* bare monoclinic ZrO2(001), ordered monolayer of the carboxylic acid C9H18O2 (R-COOH → RCOO* + H*, R = octyl, H* on a surface anion), 2.48 molecules per nm², 2 per cell: rev-vdW-DF2 (remark: this kind of calculation missed its lab check; such tilts were far too large; includes a rearrangement of the surface) average chain tilt angle with respect to the surface normal 62 degrees
* the aqueous cleavage of the Ge-O bond of Ge(GeH3)3-OH (a cluster model of germanium) by HF2⁻, 3 further explicit waters, etchant at 1 mol/L, associative path: ωB97M-V/SMD//B3LYP-D4 (remark: this method missed its lab check) Gibbs free energy at 25 °C of adduct intermediate Int1 referenced to the infinitely separated reactants 38.7 kJ/mol, Gibbs free energy of the second intermediate (adduct) relative to the separated reactants at 25 °C 22.7 kJ/mol